Computed values

compound	symmetry	case	functional	nearest-neighbor Ir-S distance (charge state -1) [angstrom]	Ir dopant offset from the lattice site at q = -1 [angstrom]	nearest-neighbor Ir-S distance (charge state -2) [angstrom]	Ir dopant offset from the lattice site at q = -2 [angstrom]
Zn4SeS3	P-43m	Ir on the Zn site (Ir_Zn), ordered alloy	DD-RSH-CAM	2.31	0.42	2.32	0.74